Calculated properties

Calculations on an O atom (bonded to 3 Ga; 2.89 Å from the defect) at an O vacancy holding two H (charge +2; as one H on metal and a hydroxyl; the missing O was bonded to 2 Ga and 1 Zn; nearest metals Zn at 1.7 Å, Ga at 1.8 Å, Ga at 3.0 Å, Ga at 3.1 Å and Ga at 3.6 Å) in amorphous Ga-Zn oxide (Ga:Zn = 1:1) with r²SCAN (remark: such values missed their lab check; a learned potential made the glass; includes a lasting rearrangement of the glass) yield a quadrupole coupling C_Q of ¹⁷O of 5.22 MHz and a field-gradient asymmetry η of 0.17.
With RPBE//rev-vdW-DF2, we obtain for the decomposition of Rh(C2H4)2* to Rh(C2H4)* + C2H4* on AlCl-covered Al/Rh-terminated RhAl(110) at 5.9 AlCl/nm² (cell cross-section 1.01 nm^2) (remark: this method puts whole depositions too far uphill; an adsorbed state may be short-lived) a reaction energy (each species adsorbed separately) of -0.67 eV.
With HSE, we obtain for a vacant As site close to the coherent, pseudomorphic Al0.25Ga0.75As/GaAs(001) interface (9.2 Å into the GaAs from interface 1, site bonded to 4 Ga) (remark: one site in one model; this method missed its lab check) an isotropic Ga-69 hyperfine coupling of the atom with the most spin (charge state 0) of 1763.8 MHz.
With HSE, we obtain for one Cl atom replacing one O atom in amorphous In-Ga-Zn oxide (In:Ga:Zn atomic ratio 1:4:1) (at the oxygen position bound to gallium at 1.85, 1.90 and 2.13 Å and to zinc at 2.20 Å before defect formation) (remark: a learned potential made the glass; not checked against measurements; one site in one model) a transition level below conduction band (+1/-1) of -0.16 eV.
Calculations on the band of the symmetric N-H stretch of NH2 bonded to Si (one mode per cell) at the reacting site after the step N-H* + Hf(NMe2)4 → N-Hf(NMe2)3* + HNMe2 on β-Si3N4(0001) covered with NH2 (6.0 nm⁻²) and NH (6.0 nm⁻²) (supercell cross-section 1.5 nm²) with rev-vdW-DF2 (remark: such values missed their lab check in r2SCAN+rVV10; the product may have lower forms) yield a harmonic wavenumber of 3377 cm-1.
Calculations on an O vacancy with added N near the interface of amorphous Al2O3 on amorphous InGaZnO4 (1.4 Å into the amorphous Al2O3 from interface 2) with HSE (remark: one site in one model; the passivant doesn't stay bonded at the defect; includes a wider rearrangement of the stack; an unsure charge correction; this method missed its lab check) yield a transition level above valence band of amorphous InGaZnO4 (+5/+4) of 1.34 eV and a transition level above valence band of amorphous InGaZnO4 (+4/0) of 1.74 eV.
Calculations on HfO2 in the monoclinic P21/c structure, Mg content 3.12% of cation sites, oxygen-vacancy content 1.56% compensating and 1.56% uncompensated, per oxygen site (relaxed lattice parameters and positions (zero stress), one Hf31MgO62 SQS, no configurational averaging) with r2SCAN+rVV10 yield a monoclinic angle of 99.3 degrees and a volume per cation site of 34.14 Å³.
With HSE, we obtain for a Li–Be defect pair (LiAl–BeAl) in wurtzite AlN (P63mc) (charge -1, spin 1, about C1 symmetry, nucleus: Li with 4 N at 1.91 to 2.30 Å, part of the defect, 2.18 Å from the atom with the most spin) a principal ⁷Li hyperfine value (smallest in size) of -0.65 MHz, a principal ⁷Li hyperfine value (middle in size) of 1.24 MHz and a principal ⁷Li hyperfine value (largest in size) of -4.63 MHz.
With binary-encounter-Bethe (BEB) theory on G0W0 levels//ωB97X-D3(BJ), we obtain for gaseous SiMeI2 (name: diiodo(methyl)silicon) (remark: not checked against measurements) an electron-impact ionization rate coefficient (Maxwellian electrons, kT = 2 eV) of 1e-15 m³/s, an electron-impact ionization rate coefficient (Maxwellian electrons, kT = 3 eV) of 6.9e-15 m³/s, an electron-impact ionization rate coefficient (Maxwellian electrons, kT = 5 eV) of 3.8e-14 m³/s and an electron-impact ionization rate coefficient (Maxwellian electrons, kT = 10 eV) of 1.6e-13 m³/s.
Calculations on an ordered monolayer of the alkyne C8H6 (R-C≡CH → RCC* + ½ H2, R = phenyl) on bare Rh(111) (4.02 molecules per nm², 2 per cell) with rev-vdW-DF2 (remark: not checked against measurements) yield a reaction energy per molecule (from the uncoated surface and the gas, negative if favourable) of -2.41 eV, a reaction energy per area (from the uncoated surface and the gas, negative if favourable) of -9.7 eV/nm² and a work function of the uncoated surface of 5.45 eV.
Calculations on an O atom (bonded to 3 In and 1 Zn at 1.98 to 2.22 Å) in a-In–Ga–Zn–O with cation ratio In:Ga:Zn = 3:1:1 (pristine structure from quench run 8) with LAK on r2SCAN geometries (remark: such values missed their lab check; a learned potential made the glass; the sign means little, as η is near 1) yield a quadrupole coupling C_Q of ¹⁷O of -0.84 MHz.
With r²SCAN, we obtain for an O–H defect pair (O(i)–H(i)) in ferroelectric orthorhombic HfO2 (charge -3, C1 symmetry, atom: the defect's H, with 3 Hf and 3 O as neighbours) an on-site force constant (stiffest axis, with all other atoms held) of 10.5 eV/Å², an on-site force constant (middle axis, with all other atoms held) of 6.05 eV/Å², an on-site force constant (softest axis, with all other atoms held) of 3.40 eV/Å² and a harmonic zero-point energy with H less that with D of 70 meV.
With r²SCAN, we obtain for Nb migration by the vacancy mechanism in rutile SnO2 (P42/mnm) (path: the lowest for long-range travel along one line, on Sn's site, paired with a vacancy of Sn, charge -3) (remark: not checked against measurements) a migration barrier at a hydrostatic volume change of -1.5% of 3.850 eV, a migration barrier at a hydrostatic volume change of +1.5% of 3.833 eV, a migration barrier at -2% biaxial strain in the (001) plane of 3.818 eV, a migration barrier at +2% biaxial strain in the (001) plane of 3.679 eV, a migration barrier at -1% strain under uniaxial stress along [100] in the most favourable orientation of 3.752 eV and a migration barrier at +1% strain under uniaxial stress along [100] in the most favourable orientation of 3.746 eV.
With HSE06 on r2SCAN geometries, we obtain for the F-43m AlP host with tellurium incorporated at 3.12% of the phosphorus lattice positions (7.6×10²⁰ cm⁻³) (periodic dopants in charge state q = 0, undoped lattice parameters from r2SCAN, w/o SOC) (remark: not checked against measurements) a Fermi level above the conduction band edge (undoped host with as many electrons in rigid bands) of 0.363 eV and a density of states at the Fermi level (undoped host with as many electrons in rigid bands) of 3.6e+21 per eV per cm³.
Calculations on an Y–C defect pair (YZr–CO) in monoclinic ZrO2 (P21/c) (charge +2, spin 1/2, on the O site with 3 Zr at a mean 2.09 Å, about C1 symmetry, nucleus: Zr with 7 O at 2.10 to 2.23 Å, 2.93 Å from the atom with the most spin) with r2SCAN on HSE06 geometries (remark: the isotropic part is numerically unsure by about 3 MHz; the isotropic part lacks core polarization; in a test radical the isotropic part was over 25% off the all-electron value) yield an isotropic ⁹¹Zr hyperfine coupling a of -9.34 MHz.
Calculations on the aqueous cleavage of the Ge-O bond of Ge(OH)3-OSiH3 (a cluster model of SiGe's oxide) by HF (6 further explicit waters, etchant at 1 mol/L, associative path) with ωB97M-V/SMD//B3LYP-D4 (remark: this method missed its lab check) yield an electronic energy of the product complex relative to the separated reactants of -49.5 kJ/mol.